Crystal	Symmetry	Functional	Lattice parameter a [angstrom]	Unit cell dimension c [angstrom]
tetragonal WReO$_6$	No. 123	PBEsol	5.357	3.785